1. gaseous SF4Br, name: bromotetrafluorosulfur: G0W0@ωB97X-D3(BJ)//ωB97X-D3(BJ) (remark: not checked against measurements; a species has a lower, rearranged form) binding energy of occupied level 13 (counted from the highest, with levels of like energy grouped) 19.4 eV, binding energy of occupied level 14 (counted from the highest, with levels of like energy grouped) 20.3 eV, binding energy of occupied level 15 (counted from the highest, with levels of like energy grouped) 20.7 eV, binding energy of occupied level 16 (counted from the highest, with levels of like energy grouped) 24.2 eV, binding energy of occupied level 17 (counted from the highest, with levels of like energy grouped) 24.8 eV, binding energy of occupied level 18 (counted from the highest, with levels of like energy grouped) 27.1 eV
2. gaseous Mo(EtCp), name: (ethylcyclopentadienyl)molybdenum: G0W0@ωB97X-D3(BJ)//ωB97X-D3(BJ) (remark: not checked against measurements) binding energy of occupied level 13 (counted from the highest, with levels of like energy grouped) 13.4 eV, binding energy of occupied level 14 (counted from the highest, with levels of like energy grouped) 14.4 eV, binding energy of occupied level 15 (counted from the highest, with levels of like energy grouped) 15.3 eV, binding energy of occupied level 16 (counted from the highest, with levels of like energy grouped) 16.5 eV, binding energy of occupied level 17 (counted from the highest, with levels of like energy grouped) 17.4 eV, binding energy of occupied level 18 (counted from the highest, with levels of like energy grouped) 17.7 eV
3. gaseous Hf(NH2)(NMe2)2, name: amidobis(dimethylamido)hafnium: G0W0@ωB97X-D3(BJ)//ωB97X-D3(BJ) (remark: not checked against measurements) binding energy of occupied level 13 (counted from the highest, with levels of like energy grouped) 15.4 eV, binding energy of occupied level 14 (counted from the highest, with levels of like energy grouped) 15.8 eV, binding energy of occupied level 15 (counted from the highest, with levels of like energy grouped) 15.9 eV, binding energy of occupied level 16 (counted from the highest, with levels of like energy grouped) 19.8 eV, binding energy of occupied level 17 (counted from the highest, with levels of like energy grouped) 22.8 eV, binding energy of occupied level 18 (counted from the highest, with levels of like energy grouped) 25.3 eV
4. gaseous BrF4, name: bromine tetrafluoride: G0W0@ωB97X-D3(BJ)//ωB97X-D3(BJ) (remark: not checked against measurements) binding energy of occupied level 13 (counted from the highest, with levels of like energy grouped) 28.3 eV, binding energy of occupied level 14 (counted from the highest, with levels of like energy grouped) 37.0 eV, binding energy of occupied level 15 (counted from the highest, with levels of like energy grouped) 37.7 eV, binding energy of occupied level 16 (counted from the highest, with levels of like energy grouped) 38.8 eV
5. gaseous Mn(CF3)(CO)4, name: tetracarbonyl(trifluoromethyl)manganese: G0W0@ωB97X-D3(BJ)//ωB97X-D3(BJ) (remark: not checked against measurements) binding energy of occupied level 13 (counted from the highest, with levels of like energy grouped) 18.4 eV, binding energy of occupied level 14 (counted from the highest, with levels of like energy grouped) 19.2 eV, binding energy of occupied level 15 (counted from the highest, with levels of like energy grouped) 19.4 eV, binding energy of occupied level 16 (counted from the highest, with levels of like energy grouped) 19.7 eV, binding energy of occupied level 17 (counted from the highest, with levels of like energy grouped) 20.3 eV, binding energy of occupied level 18 (counted from the highest, with levels of like energy grouped) 22.5 eV
6. gaseous Ru(Me-amd)(CO)2, name: dicarbonyl(N,N'-dimethylacetamidinato)ruthenium: G0W0@ωB97X-D3(BJ)//ωB97X-D3(BJ) (remark: not checked against measurements) binding energy of occupied level 13 (counted from the highest, with levels of like energy grouped) 14.8 eV, binding energy of occupied level 14 (counted from the highest, with levels of like energy grouped) 15.1 eV, binding energy of occupied level 15 (counted from the highest, with levels of like energy grouped) 15.1 eV, binding energy of occupied level 16 (counted from the highest, with levels of like energy grouped) 15.4 eV, binding energy of occupied level 17 (counted from the highest, with levels of like energy grouped) 15.7 eV, binding energy of occupied level 18 (counted from the highest, with levels of like energy grouped) 16.3 eV
7. gaseous Ni(OH)2, name: dihydroxonickel: G0W0@ωB97X-D3(BJ)//ωB97X-D3(BJ) (remark: not checked against measurements) binding energy of occupied level 13 (counted from the highest, with levels of like energy grouped) 17.5 eV, binding energy of occupied level 14 (counted from the highest, with levels of like energy grouped) 17.8 eV, binding energy of occupied level 15 (counted from the highest, with levels of like energy grouped) 30.1 eV
8. gaseous BH2(NHtBu), name: (tert-butylamino)borane: G0W0@ωB97X-D3(BJ)//ωB97X-D3(BJ) binding energy of occupied level 13 (counted from the highest, with levels of like energy grouped) 19.1 eV
9. gaseous ZrCp(NH2)2, name: diamido(cyclopentadienyl)zirconium: G0W0@ωB97X-D3(BJ)//ωB97X-D3(BJ) (remark: not checked against measurements) binding energy of occupied level 13 (counted from the highest, with levels of like energy grouped) 25.1 eV, binding energy of occupied level 14 (counted from the highest, with levels of like energy grouped) 26.8 eV, binding energy of occupied level 15 (counted from the highest, with levels of like energy grouped) 34.8 eV, binding energy of occupied level 16 (counted from the highest, with levels of like energy grouped) 35.7 eV
10. gaseous CoCp(CO)(py), name: carbonyl(cyclopentadienyl)(pyridine)cobalt: G0W0@ωB97X-D3(BJ)//ωB97X-D3(BJ) (remark: not checked against measurements; a ground state's spin is unsure) binding energy of occupied level 13 (counted from the highest, with levels of like energy grouped) 11.1 eV, binding energy of occupied level 14 (counted from the highest, with levels of like energy grouped) 11.2 eV, binding energy of occupied level 15 (counted from the highest, with levels of like energy grouped) 11.4 eV, binding energy of occupied level 16 (counted from the highest, with levels of like energy grouped) 11.7 eV, binding energy of occupied level 17 (counted from the highest, with levels of like energy grouped) 12.3 eV, binding energy of occupied level 18 (counted from the highest, with levels of like energy grouped) 12.7 eV
11. gaseous W(CF3)F5, name: pentafluoro(trifluoromethyl)tungsten: G0W0@ωB97X-D3(BJ)//ωB97X-D3(BJ) (remark: not checked against measurements) binding energy of occupied level 13 (counted from the highest, with levels of like energy grouped) 37.5 eV, binding energy of occupied level 14 (counted from the highest, with levels of like energy grouped) 38.5 eV
12. gaseous W(C6H6), name: (benzene)tungsten: G0W0@ωB97X-D3(BJ)//ωB97X-D3(BJ) (remark: not checked against measurements; a ground state's spin is unsure) binding energy of occupied level 13 (counted from the highest, with levels of like energy grouped) 24.1 eV, binding energy of occupied level 14 (counted from the highest, with levels of like energy grouped) 26.8 eV
13. gaseous Rh(thd), name: (2,2,6,6-tetramethyl-3,5-heptanedionato)rhodium: G0W0@ωB97X-D3(BJ)//ωB97X-D3(BJ) (remark: not checked against measurements; a ground state's spin is unsure; spin-contaminated) binding energy of occupied level 13 (counted from the highest, with levels of like energy grouped) 13.6 eV, binding energy of occupied level 14 (counted from the highest, with levels of like energy grouped) 13.6 eV, binding energy of occupied level 15 (counted from the highest, with levels of like energy grouped) 14.1 eV, binding energy of occupied level 16 (counted from the highest, with levels of like energy grouped) 14.2 eV, binding energy of occupied level 17 (counted from the highest, with levels of like energy grouped) 14.9 eV, binding energy of occupied level 18 (counted from the highest, with levels of like energy grouped) 15.1 eV
14. gaseous W(CO)2(NH3), name: amminedicarbonyltungsten: G0W0@ωB97X-D3(BJ)//ωB97X-D3(BJ) (remark: not checked against measurements) binding energy of occupied level 13 (counted from the highest, with levels of like energy grouped) 16.7 eV, binding energy of occupied level 14 (counted from the highest, with levels of like energy grouped) 17.6 eV, binding energy of occupied level 15 (counted from the highest, with levels of like energy grouped) 19.2 eV, binding energy of occupied level 16 (counted from the highest, with levels of like energy grouped) 30.3 eV, binding energy of occupied level 17 (counted from the highest, with levels of like energy grouped) 32.2 eV
15. gaseous RuBr(CO)4, name: bromotetracarbonylruthenium: G0W0@ωB97X-D3(BJ)//ωB97X-D3(BJ) (remark: not checked against measurements) binding energy of occupied level 13 (counted from the highest, with levels of like energy grouped) 16.6 eV, binding energy of occupied level 14 (counted from the highest, with levels of like energy grouped) 16.9 eV, binding energy of occupied level 15 (counted from the highest, with levels of like energy grouped) 17.3 eV, binding energy of occupied level 16 (counted from the highest, with levels of like energy grouped) 19.7 eV, binding energy of occupied level 17 (counted from the highest, with levels of like energy grouped) 20.0 eV, binding energy of occupied level 18 (counted from the highest, with levels of like energy grouped) 22.7 eV
16. gaseous CF3CH2, name: 2,2,2-trifluoroethyl radical: G0W0@ωB97X-D3(BJ)//ωB97X-D3(BJ) (remark: not checked against measurements) binding energy of occupied level 13 (counted from the highest, with levels of like energy grouped) 25.3 eV, binding energy of occupied level 14 (counted from the highest, with levels of like energy grouped) 26.0 eV, binding energy of occupied level 15 (counted from the highest, with levels of like energy grouped) 38.2 eV, binding energy of occupied level 16 (counted from the highest, with levels of like energy grouped) 40.9 eV